DFT results

Crystal, Case, Functional, Remark, +3/+2 CTL referenced to the 4H-SiC VBM [eV], +2/+1 CTL referenced to the 4H-SiC VBM [eV]
C vacancy-H complex in the near-interface region of SiO2 on polar faces of 4H-SiC, "at a depth of 3.8 Å in 4H-SiC, measured from interface 1 between its Si face (0001) and SiO2", HISS, one site in one model; a metastable level in HSE06; the same calculation in HSE06 missed its lab check, 0.96, 0.92